First-principles data

crystal, space group, system, functional, remark, result
La2YF3At6, Cm, -, rVV10, -, bulk modulus 30 GPa
In2SnS, I-42d, -, DFT (PBEsol), -, G_H 16.08 GPa; VRH-averaged elastic modulus E 42.83 GPa; C11 53.24 GPa; C12 37.36 GPa; C13 35.50 GPa; C33 58.77 GPa
CaInP, "P3m1, trigonal", -, BLYP+D3, -, heat of formation -0.90 eV per atom
Ga2SSe2, "Imm2, orthorhombic", (001) plane strained biaxially by +1%, M06, -, calculated electronic band gap 2.99 eV
CaAu2GaAl, "I-4m2, tetragonal", -, HSE06 hybrid DFT, -, heat of formation -0.58 eV per atom
MoO2I2, "C2/c, monoclinic", external pressure of 4 GPa, r2SCAN+rVV10, -, lowest zone-centre optic mode frequency (negative when imaginary) 46.72 cm^-1
NiAu3Al8, "Pm-3m, cubic", -, HSE06 hybrid DFT, doubtful, density of electronic states g(E) within roughly 0.4 eV on either side of the Fermi level 0.259 states/eV per atom
Zr2SSeTe2, "Imm2, orthorhombic", -, DFT (PBEsol), without LO-TO splitting, ω_max(Γ) 271 cm^-1
B2 RuAl, "Pm-3m, cubic", (110) plane strained biaxially by -0.5%, r2SCAN-L, -, density of electronic states g(E) within roughly 0.2 eV on either side of the Fermi level 0.805 states/eV per atom; mean carrier speed at the Fermi energy 5.468 10⁵ m/s; E_strain 0.892 meV atom⁻¹; half-trace of the in-plane stress tensor (compression negative) -2.061 GPa
ZrRu2Sn, Fm-3m, -, DFT-LDA, without LO-TO splitting, ω_max(Γ) 215 cm^-1
Cs2Rb6TeSe3, "Fmm2, orthorhombic", -, SevenNet-0 (machine-learned potential), -, volume 48.6 Å³/atom
Lu2S2Te, P-3m1, -, PET-OMat-S (machine-learned potential), -, G_H 21.89 GPa; VRH-averaged elastic modulus E 59.19 GPa; C11 93.22 GPa; C12 58.70 GPa; C13 51.91 GPa; C33 89.52 GPa
BaMgAu, "P4/nmm, tetragonal", -, DFT (PBEsol), without LO-TO splitting, ω_max(Γ) 247 cm^-1
ZnMnP, "P4/nmm, tetragonal", -, DFT (PBEsol), doubtful: it relaxed to a cell whose proportions differ from the given one's by over 8%, transverse sound velocity v_t of the polycrystalline aggregate 3.343 km/s; Debye temperature from elastic constants 475.3 K
RbNa2AgS2, "Pnnm, orthorhombic", -, r2SCAN meta-GGA, -, volume 28.2 Å³/atom
Ti5Pd, "Cmmm, orthorhombic", "+3% strain along [100], no Poisson relaxation", MEAM (force field), -, lowest zone-centre optic mode frequency (negative when imaginary) 65.73 cm^-1